First-principles data

formula  symmetry  method  remark  result
CaCl5InTl2  Cmc21, No. 36  r2SCAN+rVV10  -  E_above_hull 84 meV/atom; cohesive energy 3.43 eV atom⁻¹; crystallographic density Dx 4.19 g/cm^3; heat of formation with spin-orbit effects included -1.596 eV atom⁻¹
LaPdZn2  Cmcm, No. 63  r²SCAN  -  mean Bader basin volume V_Bader of La 22.2 Å^3; mean Bader basin volume V_Bader of Pd 21.6 Å^3; mean Bader basin volume V_Bader of Zn 17.9 Å^3
CaLa3Sb4  Pm-3m, No. 221  r2SCAN+rVV10  -  Drude plasma energy ħΩ_p 2.64 eV; √⟨v_F²⟩ 3.83 ×10⁵ m/s; interconnect figure of merit ρλ 28.4 ×10⁻¹⁶ Ω m²
Br6CsNbTl  C2/c, No. 15  r2SCAN+rVV10  -  mean Bader basin volume V_Bader of Cs 40.6 Å^3; mean Bader basin volume V_Bader of Tl 34.4 Å^3; mean Bader basin volume V_Bader of Nb 13.4 Å^3; mean Bader basin volume V_Bader of Br 38.7 Å^3
MgNiGa4  Cmcm  r²SCAN  -  unscreened free-carrier plasma energy ħω_p 6.05 eV; minimum principal-axis bare plasma energy ħω_p,min 4.88 eV; energy of the lowest plasmon mode 14.49 eV; negative of the ratio of the real to the imaginary part of the permittivity at 633 nm 0.32; solar absorptance αs (opaque) 28 %; visible light transmittance of a 10 nm film 12 %
Ho5Mg24  I-43m, No. 217  r²SCAN  -  real part of the dielectric constant at a wavelength of 633 nm -18; imaginary permittivity ε″ at 633 nm 17
Fr2PuBr6  P-3m1  r2SCAN+rVV10  -  E_above_hull 6 meV/atom; crystallographic density Dx 5.81 g/cm^3; heat of formation with spin-orbit effects included -1.890 eV atom⁻¹
nickel(II) diselenite  C2/c, No. 15  r2SCAN+U+rVV10  -  net magnetization 0.00 μB per atom
Ga6SrY2  P6/mmm, No. 191  r²SCAN  -  real part of the dielectric constant at a wavelength of 633 nm -2.8; imaginary permittivity ε″ at 633 nm 16
Zr3ZnC  Cmcm  r²SCAN  -  elastic constant C11 259 GPa; elastic constant C12 86.7 GPa; elastic constant C13 69.6 GPa; elastic constant C22 181 GPa; elastic constant C23 83.8 GPa; elastic constant C33 261 GPa
Ag2AlSrZn  Imm2, No. 44  r²SCAN  metallic, and in good metals electrons carry most of the heat  Pugh's ratio B/G 3.65; longitudinal elastic wave velocity (vl) 3.70 km s⁻¹; transverse wave speed cT 1.66 km s⁻¹; Debye sound velocity vD 1.87 km s⁻¹; characteristic Debye temperature Θ 199 K; glass limit of κ_lat 0.50 W/(m K)
AuNb3Ru2  P4/mmm, No. 123  r²SCAN  -  calculated electronic band gap 0.00 eV